Simulation summary

HfO2(-111) (monoclinic, fluorinated, F coverage 18.3 nm⁻²), surface Hf atom (bonded to 4 F and 4 O; 2.3 Å below the adsorbate-free surface's top heavy atom) beside intact adsorbed EtOH, areal coverage of 0.76 per square nanometer
functional: HSE06 ΔSCF on r2SCAN+rVV10 geometries
remark: its lab check passed, but had no case like this; the surface is metastable, as it has a lower form; a bond of the surface opens; less sure for a transition metal in a compound
Hf 4f7/2 BE shift from the substrate signal: 1.07 eV